wurtzite carborundum, started as wurtzite
functional: PBE+D3(BJ)
energy relative to the P3m1 phase: 3.76 meV per atom